DFT results

crystal, space group, case, method, remark, result
ZnO, -, "C interstitial defect, orientation-averaged, net charge +1 e, 1 unpaired e⁻, free-carrier scattering not included", HSE06 (partly with r2SCAN force constants) + T-matrix and Boltzmann transport, "the same calculation in r2SCAN missed its lab check on dopants that give free carriers; the defect's scattering is probably a little low; leaves out scattering by the defect's spin or reorientation; from a small supercell, whose images affect the defect strongly; rough, as an atom is too loosely held to be harmonic", defect density required to reduce the lattice thermal conductivity by 10% at 300 K 1.4e+19 per cm³; defect density required to reduce the lattice thermal conductivity by 50% at 300 K 2.3e+20 per cm³
bilayer of boron phosphide on MoSSe (Se-Mo-S from the bottom) sliding from AbA Bc to AbA Ca stacking, -, "stacking sequence read from the bottom up, capital letters denote anions, lattice-matched by strain", DFT (LDA), not checked against measurements, a 3.181 angstrom
"Br-modified H-Si(111) (originally one H on each top Si, 5.2 Br/nm² in place of H)", -, "recoil ejection of SiBr from the surface, kick along the outward normal to the group SiBr as a whole, which has 3 Si-Si bonds to the surface and whose Si lies 2.23 Å below the highest atom, 1.15 nm² cell at 0 K, one trajectory after a recoil of 16.42 eV, the departing fragment being the kicked atoms with any ligands that hung on them, less any that have broken away", r2SCAN molecular dynamics, -, sphere-projected magnetic moment of the leaving fragment at 9.63 fs 0.00 μ_B; sphere-projected magnetic moment of the leaving fragment at 19.78 fs 0.00 μ_B; sphere-projected magnetic moment of the leaving fragment at 30.3 fs 0.00 μ_B; sphere-projected magnetic moment of the leaving fragment at 41.35 fs 0.00 μ_B; sphere-projected magnetic moment of the leaving fragment at 54.94 fs 0.00 μ_B; sphere-projected magnetic moment of the leaving fragment at 67.28 fs 0.15 μ_B
clean Ge(001)-2×1, -, "band of the Ge-Si stretch of SiH bonded to two Cl and Ge (one mode per cell) at the reacting site after the step SiH2Cl2(g) → SiHCl2* + H* (at the two atoms of one dimer (bare Ge and bare Ge)), 2.6 nm² cell", rev-vdW-DF2, the product may have lower forms, bond length averaged over the stretching bonds 2.373 angstrom
"aqueous conversion of [Ag(C10H12N2O8)(H2O)]³⁻ (roughly trigonal bipyramidal, singlet, ligand bound by 2 amine N and 2 carboxyl O) to [Ag(C10H12N2O8)]³⁻ (trigonal prismatic, singlet, ligand bound by 2 amine N and 4 carboxyl O)", -, "balanced by liquid water; ligand, in any protonation state: ethylenediaminetetraacetate", r2SCAN-D4/SMD//B3LYP-D4 with no outer waters, not checked against measurements, standard Gibbs free energy change at 25 °C -2.2 kJ mol⁻¹
gaseous Rh(C2H5)3, -, -, ωB97X-D3(BJ), -, dipole moment 0.97 D
Nb, Im-3m, "H_i-N_i defect pair, 108-site supercell, pair separation 3.31 Å, 1 common host neighbor, H coordinated by 4 Nb and N by 6 Nb", RPBE on rescaled r2SCAN geometries, "not checked against measurements; the interaction reaches far, so further shells and periodic images may matter", binding energy Eb (positive values indicate an attractive interaction) -0.112 eV
"Ru(0001), with a full layer of H in fcc hollows", -, "intact adsorbed SiH2(NEt2)2, coverage 0.63 per nm²", r2SCAN on r2SCAN+rVV10 geometries, "at best metastable, as a reacted form is lower", adsorbate-modified work function 4.05 eV